Calculated properties

* oxygen vacancy with an added fluorine atom near the interface of orthorhombic Hf0.5Zr0.5O2(100) deposited on amorphous SiO2, 5.7 Å from interface 1 on the amorphous SiO2 side: HISS (remark: one site in one model; includes a wider rearrangement of the stack; not checked against measurements) energy of the passivation reaction with F2 molecules (negative if exothermic), Fermi energy at mid-gap of o-phase Hf0.5Zr0.5O2 -4.32 eV, passivation reaction energy (negative if exothermic) from HF, releasing 1/2 H2 (Fermi level at mid-gap of orthorhombic Hf0.5Zr0.5O2) -1.28 eV